{"formula": "Si3N4 on the polar faces of GaN", "case": "model's only N atom bonded to four Si in the amorphous Si3N4 in a stack", "xc": "PBEsol on HSE06 geometries", "remark": "atoms' shifts narrowly missed their lab check; one small model of the interface; includes this model's interface dipole", "initial-state N 1s binding-energy shift (relative to the mean line inside the GaN) [eV]": -0.65}
{"formula": "Si₃N₄/Al₀.₂₅Ga₀.₇₅N (polar faces)", "case": "model's only N atom bonded to three Ga in the Al0.25Ga0.75N in a stack", "xc": "PBEsol on HSE06 geometries", "remark": "atoms' shifts narrowly missed their lab check; one small model of the interface", "initial-state N 1s binding-energy shift (relative to the mean line inside the Al0.25Ga0.75N) [eV]": -0.53}
{"formula": "SiO₂/Al₀.₂₅Ga₀.₇₅N (polar faces)", "case": "model's only N atom bonded to four Al in the Al0.25Ga0.75N in a stack", "xc": "PBEsol on HSE06 geometries", "remark": "atoms' shifts narrowly missed their lab check; one small model of the interface", "initial-state N 1s binding-energy shift (relative to the mean line inside the Al0.25Ga0.75N) [eV]": -0.46}
{"formula": "TiN(001)/amorphous SiO₂/TiN(001) with an excess of 1.7 O atoms nm⁻²", "case": "model's only N atom bonded to five Ti and one Si in the electrode in a stack", "xc": "PBEsol on r2SCAN geometries", "remark": "atoms' shifts narrowly missed their lab check; one small model of the interface", "initial-state N 1s core-level shift relative to the average line inside the electrode [eV]": -0.26}